DFT results

reaction Al(CH3)3* → Al(CH3)2* + CH3* on Al-terminated θ-CuAl2(001) precovered with 3.8 (Cp) per nm², in-plane cell area 1.83 nm² | harmonic transition-state theory on RPBE//rev-vdW-DF2 (remark: the surface itself rearranges; the barrier may be far too high, as the path may not begin at the reactant's lowest pose; the layer rearranges into a higher form than its reference, and a lower one may exist; the search may have missed a lower arrangement of the layer) | log10 of the forward rate constant in s⁻¹ (200 °C): -12.3 | log10 of the forward rate constant in s⁻¹ (300 °C): -8.2 | log10 of the forward rate constant in s⁻¹ (400 °C): -5.3